bilayer of GaSe-type Ga2SeTe (Se-Ga-Ga-Te from the bottom) in AbbA AbbA stacking, site letters run upward through the stack, cations lowercase and anions uppercase
functional: HSE06-D3(BJ) on r²SCAN+rVV10 geometries
remark: not checked against measurements; sensitive to the layer spacing, which this method didn't relax
relative energy with respect to AbbA BccB stacking: 130.49 meV per unit cell

parallel bilayer of GaSe-type InTe with its upper layer shifted 5/12 of the cell's long diagonal from AbbA AbbA stacking, sites lettered from the bottom, anions in capitals, AbbA BccB is at 1/3
functional: r²SCAN+rVV10
remark: not checked against measurements
relative energy with respect to AbbA BccB stacking: 12.62 meV per unit cell
interlayer spacing d (between the facing atomic planes): 3.471 Å
dipole potential step (upper vacuum relative to lower vacuum): -20.8 mV

bilayer of GaSe-type Ga2SSe (Se-Ga-Ga-S from the bottom) on GaS with its upper layer shifted 5/12 of the cell's long diagonal from AbbA AbbA stacking, sites lettered from the bottom, anions in capitals, strained to a common lattice, AbbA BccB is at 1/3
functional: r²SCAN+rVV10
remark: not checked against measurements
relative energy with respect to AbbA BccB stacking: 6.60 meV per unit cell
interlayer spacing d (between the facing atomic planes): 3.337 Å
dipole potential step (upper vacuum relative to lower vacuum): -219.8 mV

bilayer of GaSe-type Ga2SSe (Se-Ga-Ga-S from the bottom) on GaSe-type Ga2SSe (S-Ga-Ga-Se from the bottom) midway between AbbA BccB and AbbA CaaC stacking, site letters run upward through the stack, cations lowercase and anions uppercase
functional: r²SCAN+rVV10
remark: not checked against measurements
relative energy with respect to AbbA BccB stacking: 12.19 meV per unit cell
interlayer spacing d (between the facing atomic planes): 3.437 Å

bilayer of GaSe-type GaInTe2 (Te-Ga-In-Te from the bottom) in AbbA CaaC stacking, site letters run upward through the stack, cations lowercase and anions uppercase
functional: DFT (LDA)
remark: not checked against measurements
relative energy with respect to AbbA BccB stacking: 7.45 meV per unit cell
interlayer spacing d (between the facing atomic planes): 3.195 Å
dipole potential step (upper vacuum relative to lower vacuum): -162.8 mV
ω_shear (rigid layers): 13.2 cm-1
rigid-layer LBM frequency: 21.9 cm-1

bilayer of GaSe-type Ga2SSe (S-Ga-Ga-Se from the bottom) on GaSe with its upper layer shifted 1/6 of the cell's long diagonal from AbbA AbbA stacking, sites lettered from the bottom, anions in capitals, strained to a common lattice, AbbA BccB is at 1/3
functional: r²SCAN+rVV10
remark: not checked against measurements
relative energy with respect to AbbA BccB stacking: 43.11 meV per unit cell
interlayer spacing d (between the facing atomic planes): 3.618 Å
dipole potential step (upper vacuum relative to lower vacuum): 226.4 mV